{"formula": "reaction cyclo[CH2CH2CH2CHCH]* → cyclo[CH2CH2CHCHCH]* + H* on Al-terminated γ-TiAl(110)", "xc": "r2SCAN+rVV10//rev-vdW-DF2", "remark": "not checked against measurements; the slab's lower magnetic state isn't used", "reaction energy relative to isolated adsorbed species, without coadsorbate interactions [eV]": -0.04}
{"formula": "elementary step CH2N* → CH2* + N* on the Si-terminated (210) surface of HfSi (cell with b < c < a)", "xc": "RPBE//rev-vdW-DF2", "remark": "not checked against measurements", "reaction energy relative to isolated adsorbed species, without coadsorbate interactions [eV]": -0.38}
{"formula": "Si40C44H60 model of a-SiC:H at 42 at% H", "case": "reaction Si-Si + H2O → Si-OH + H-Si of one molecule with one Si-Si bond, for one 2.4 Å bond taken as typical, with Si (coordinated to 3 C and 1 Si, at 89°, 111° and 119° to the bond) displaced from the attacked Si (coordinated to 1 H, 1 C and 2 Si)", "xc": "rev-vdW-DF2 on r2SCAN+rVV10 geometries", "remark": "the same calculation in r2SCAN+rVV10 missed its lab check on reaction energies; the glass is a bond-switching model", "ΔrE relative to the infinitely separated molecule and glass, negative if exoergic [eV]": 0.37}
{"formula": "decomposition of surface-bound Al(CH3)2Cl to surface-bound Al(CH3)2 and chlorine adatom on Rh(211)", "xc": "rev-vdW-DF2", "remark": "this method puts whole depositions too far uphill", "reaction energy relative to isolated adsorbed species, without coadsorbate interactions [eV]": -0.58}
{"formula": "amorphous HfO2 with 6.7×10¹⁴ OH/cm²", "case": "reaction [C2H5O]* + MoO2Cl2 → Cl* + [C2H5O]MoO2Cl at a full inhibitor layer of ethanol (bound by EtOH + OH* → C2H5O* + H2O; 5.9 per nm²), simulation cell cross-section 1.19 nm²", "xc": "optB88-vdW//r2SCAN+rVV10", "remark": "not checked against measurements; in the adsorbed product the ligand only bridges to the surface; one patch of a glass that a learned potential made", "E(adsorbed products) − E(separated reactants) [eV]": -0.31}
{"formula": "decomposition of surface-bound CH3CHCHC to surface-bound CH3CCHC and hydrogen adatom on Ru(10-11)", "xc": "optB88-vdW//rev-vdW-DF2", "remark": "not checked against measurements", "reaction energy relative to isolated adsorbed species, without coadsorbate interactions [eV]": -0.24}
{"formula": "decomposition of surface-bound CH3CCH to surface-bound CH2CCH and hydrogen adatom on Mo(111)", "xc": "r2SCAN+rVV10//rev-vdW-DF2", "remark": "not checked against measurements", "reaction energy relative to isolated adsorbed species, without coadsorbate interactions [eV]": -0.42}
{"formula": "reaction tmeda* → CH3N(CH2)CH2CH2N(CH3)CH3* + H* on Al/Ni-terminated NiAl(110)", "case": "tmeda: tetramethylethylenediamine", "xc": "optB88-vdW//rev-vdW-DF2", "remark": "not checked against measurements", "reaction energy relative to isolated adsorbed species, without coadsorbate interactions [eV]": 0.51}
{"formula": "the reaction CH3N(CH3)CHCHN(CH3)CH3* → CH3N(CH3)CHCN(CH3)CH3* + H* on Co(0001)", "xc": "optB88-vdW//rev-vdW-DF2", "remark": "not checked against measurements", "reaction energy relative to isolated adsorbed species, without coadsorbate interactions [eV]": -0.29}
{"formula": "amorphous Al2O3 with 7.2 OH per nm²", "case": "reaction O-H* + MoF6 → O-MoF5* + HF at a full inhibitor layer of acetic acid (bound by AcOH + OH* → C2H3O2* + H2O; 5.4 per nm²), 1.11 nm² cell", "xc": "rev-vdW-DF2//r2SCAN+rVV10", "remark": "not checked against measurements; one patch of a glass that a learned potential made; the reference layer relaxed to a lower form; the slab has a lower form", "reaction energy including product desorption, relative to the separated reactants [eV]": 2.37}
{"formula": "methyl-terminated amorphous SiO2 with residual OH (2.8 Si-CH3 and 1.4 OH per nm²), a model of SiOCH", "case": "reaction BuPO3H2 → O2P(OH)Bu* + H* (by O-H scission, opening one of the surface's Si-O bonds; BuPO3H2 = butylphosphonic acid), simulation cell cross-section 1.45 nm²", "xc": "rev-vdW-DF2//r2SCAN+rVV10", "remark": "not checked against measurements; one patch of a glass that a learned potential made; the slab may have a lower form", "E(adsorbed products) − E(separated reactants) [eV]": -0.54}
{"formula": "amorphous Si3N4 with 4.3 F and 4.3 NH per nm²", "case": "etch step (*N)2SiF2 + CF4(g) → (*N)SiF3 + *N(CF3) (CF4 breaking the Si-N back bond; once the site has reacted with 1 HF), at the Si that starts bonded to F at 1.58, F at 1.58, N at 1.72 and N at 1.74 Å, whose 1.72 Å bond breaks, 1.16 nm² cell", "xc": "r2SCAN+rVV10", "remark": "not checked against measurements; its edge-sharing tetrahedra may be unusually reactive; one patch of a glass that a learned potential made; one site of one small amorphous model; the surface is metastable, as it has a lower form", "product energy minus the sum of the isolated reactant energies [eV]": -0.95}
{"formula": "CHCC(O)CCHCHC(ads) → CCHCHCC(C)O(ads) + CH(ads) on Ir(111)", "xc": "RPBE//rev-vdW-DF2", "remark": "not checked against measurements", "reaction energy relative to isolated adsorbed species, without coadsorbate interactions [eV]": -0.35}
{"formula": "reaction Ta(N(CH3)2)3(NH3)* → Ta(HN(CH3)2)(N(CH3)2)2(NH2)* on N-terminated ε-TaN(10-11)", "xc": "rev-vdW-DF2", "remark": "this method puts whole depositions too far uphill", "reaction energy relative to isolated adsorbed species, without coadsorbate interactions [eV]": -0.28}
{"formula": "surface reaction TiF4* + AlCl3* ⟶ AlCl3F* + TiF3* on the Al-terminated Al3Ti(110) slab", "xc": "RPBE//rev-vdW-DF2", "remark": "this method puts whole depositions too far uphill", "reaction energy relative to isolated adsorbed species, without coadsorbate interactions [eV]": 0.90}
{"formula": "scission of chemisorbed Rh(C2H4) into adsorbed Rh and adsorbed C2H4 on Al/Rh-terminated RhAl(110)", "xc": "RPBE//rev-vdW-DF2", "remark": "this method puts whole depositions too far uphill", "reaction energy relative to isolated adsorbed species, without coadsorbate interactions [eV]": 0.41}
{"formula": "Si(100)-2×1:Cl, with a single Cl on every dimer atom", "case": "reaction Cl* + AsH3 → AsH2* + HCl, simulation cell cross-section 1.18 nm²", "xc": "ωB97M-V//r2SCAN+rVV10", "remark": "not checked against measurements", "reaction energy including product desorption, relative to the separated reactants [eV]": 0.30}
{"formula": "borophosphosilicate glass with three B and two P to 14 Si (modelled as Si28B6P4O75)", "case": "reaction B-O + H2 → B-H + H-O of one molecule with one B-O bond, lowest found in a search over such bonds", "xc": "r2SCAN on r2SCAN+rVV10 geometries", "remark": "the same calculation in r2SCAN+rVV10 missed its lab check on reaction energies; the glass is a bond-switching model", "ΔrE relative to the infinitely separated molecule and glass, negative if exoergic [eV]": 0.48}
{"formula": "TiN(111), with a full layer of O in the places of the next N, and H on one O in three", "case": "etch step *Ti + *OH + HBr(g) → *Ti-Br + H2O(g) (HBr turning OH into H2O), 0.93 nm² cell", "xc": "RPBE//r2SCAN+rVV10", "remark": "not checked against measurements", "reaction energy at infinite separation of both reactants and products [eV]": 0.18}
{"formula": "bare C54 TiSi2(001) surface", "case": "reaction Hf(NO3)4 → HfN3O10* + NO2* (in which further bonds part too), simulation cell cross-section 1.57 nm²", "xc": "RPBE//r2SCAN+rVV10", "remark": "not checked against measurements; a structure isn't fully relaxed; other bonds change too; the slab has a lower form", "reaction energy to the adsorbed products relative to the separated reactants (annealed surface) [eV]": -7.04}
{"formula": "reaction NbCl* + H* → Nb* + HCl* on Si-terminated NbSi2(10-12)", "xc": "r2SCAN+rVV10//rev-vdW-DF2", "remark": "this method puts whole depositions too far uphill; the surface itself rearranges", "reaction energy relative to isolated adsorbed species, without coadsorbate interactions [eV]": 2.44}
{"formula": "unpassivated W(110) surface", "case": "reaction Cl* + H* → HCl (ligand's removal by adsorbed hydrogen; following HCl → Cl* + H*), periodic surface cell, 1.13 nm²", "xc": "rev-vdW-DF2//r2SCAN+rVV10", "remark": "not checked against measurements", "energy of reaction to the separated products [eV]": 2.69, "surface reaction energy excluding product desorption [eV]": 2.35, "desorption energy of the volatile product [eV]": 0.34}
{"formula": "SiClF3(ads) → SiF3(ads) + Cl(ads) on Si-terminated tetragonal MoSi2(112)", "xc": "rev-vdW-DF2", "remark": "not checked against measurements", "reaction energy relative to isolated adsorbed species, without coadsorbate interactions [eV]": -1.20}
{"formula": "H2O(ad) + O(ad) → 2 OH(ad) on (111)-oriented Cu", "xc": "r2SCAN+rVV10//rev-vdW-DF2", "remark": "not checked against measurements", "reaction energy relative to isolated adsorbed species, without coadsorbate interactions [eV]": -0.78}